Calculated properties

Crystal & Case & Method & Nearest surface Ru distance from adsorbate N [Å] & Nearest surface Ru distance from adsorbate O [Å] & N–N bond distance in the adsorbate [Å] & d_N–O of the adsorbed species [Å] \\
\hline
N$_{2}$O on the (0001) surface of ruthenium precovered with 2.9 CH$_{2}$CHCH$_{2}$ species per nm² & 1.02 nm² cell & rev-vdW-DF2 & 2.00 & 2.10 & 1.37 & 1.39 \\